Computed values

At the r2SCAN+rVV10 level, the band of the bend of SiH bonded to Ge and two Si (2 modes per cell) beside the reacting site before the step SiH3CH3(g) → SiH2CH3* + H* (at two bonded surface atoms (bare Ge and bare Ge)) on otherwise H-covered Si(110) (1.3 nm² cell) (remark: not checked against measurements) shows an infrared intensity (per cell, field normal to the surface) of 1.3 km/mol.
According to r2SCAN+rVV10, the band of the antisymmetric C-H stretch of CH2 bonded to two C (one mode per cell) at the reacting site before the step O-H* + O-Ru(EtCp)* → (O)2Ru* + EtCpH (earlier: Ru(EtCp)(dmpd) binds at O-H and loses dmpd as Hdmpd; dmpd = 2,4-dimethylpentadienyl) on amorphous SiO₂ with a surface OH density of 4.1 nm⁻² (1.5 nm² cell) (remark: not checked against measurements; one small patch, and a learned potential made the glass) has an infrared intensity (per cell, field normal to the surface) of 0.7 km/mol.
At the DFT (PBEsol) level, the band of the Hf-O stretch of O bonded to Hf and two Zn (mixed with the symmetric Zn-O stretch of O bonded to Hf and two Zn; one mode per cell) at the reacting site before the step O-H* + O-HfCl3* → (O)2HfCl2* + HCl (earlier: HfCl4 binds at O-H and loses Cl as HCl) on amorphous InGaZnO4 with 6.9 OH per nm² (1.2 nm² cell) (remark: not checked against measurements; one small patch, and a learned potential made the glass) shows an infrared intensity (per cell, field normal to the surface) of 80 km/mol.
At the DFT (PBEsol) level, the band of the symmetric C-H stretch of CH3 bonded to C (2 modes per cell) at the reacting site before the step ZnEt* → Zn* + Et* (earlier: ZnEt2 dissociates at its bond to Et) on Ru(0001) (clean) (1.0 nm² cell) (remark: not checked against measurements) shows an infrared intensity (per cell, field normal to the surface) of 20 km/mol.
At the rev-vdW-DF2 level, the band of the antisymmetric Si-O stretch of O bonded to C and Si (one mode per cell) at the reacting site after the step N-H* + SiPh(OMe)3 → N-SiPh(OMe)2* + MeOH on β-Si3N4(0001) with 6.0 NH2 and 6.0 NH per nm² (1.5 nm² cell) (remark: not checked against measurements; the product may have lower forms) shows an infrared intensity (per cell, field normal to the surface) of 12 km/mol.
According to rev-vdW-DF2, the band of the bend of OH bonded to two Hf (mixed with the bend of CH bonded to two C and Ru; the 2nd highest in wavenumber of 4 such; one mode per cell) at the reacting site after the step O-H* + RuCp2 → O-Ru(C5H5)* + CpH on (1̄11) facet of monoclinic HfO₂ hydroxylated to 2.3 terminal and 2.3 bridging OH sites per nm² (1.3 nm² cell) (remark: not checked against measurements; the product may have lower forms) has an infrared intensity (per cell, field normal to the surface) of 15 km/mol.
According to rev-vdW-DF2, the band of the in-plane vibration of H bonded to three Ir (the higher in wavenumber of 2 such; one mode per cell) at the reacting site before the step NMe2* + H* → HNMe2 (earlier: HNMe2 dissociates at a bond to H) on Ir(111) (clean) (1.0 nm² cell) (remark: not checked against measurements) has an infrared intensity (per cell, field normal to the surface) of 0.3 km/mol.